Compound & Space group & Case & Functional & Theoretical band-gap energy (E_g) in the PV cell [eV] \\
\hline
InZn2AgSe4 & #82 & light: sun, lifetime: 1, gap: HSE06, bands: semilocal & HSE06, with r2SCAN's spin-orbit correction & 1.36 \\